Simulation summary

| Formula | Space group | Method | Result |
|---|---|---|---|
| monoclinic potassium thorium phosphate | C2/c, monoclinic | r2SCAN meta-GGA | avg. Bader charge (K) 0.90 e; avg. Bader charge (Th) 2.95 e; avg. Bader charge (P) 3.88 e; avg. Bader charge (O) -1.54 e |
| rhombohedral Ca<sub>2</sub>LaCu<sub>9</sub> | R-3m, rhombohedral | r2SCAN meta-GGA | volume 16.2 A^3/atom |